Simulation summary

Within r2SCAN on HSE06 geometries, S on O's site next to a vacancy of O in monoclinic HfO2 (P21/c) (charge +1, spin 1/2, on the O site with 3 Hf at a mean 2.08 Å and the O site with 3 Hf at a mean 2.08 Å, about C1 symmetry, nucleus: Hf with 7 O at 2.04 to 2.24 Å, 3.47 Å from the atom with the most spin) (remark: hardly checked against measurements for such a metal; the orbital term is left out, and may be large; the isotropic part lacks core polarization) is found to have a ¹⁷⁷Hf isotropic hyperfine parameter a_iso of 12.7 MHz and an axial part (A∥ − A_iso)/2 of the ¹⁷⁷Hf hyperfine tensor of 0.45 MHz.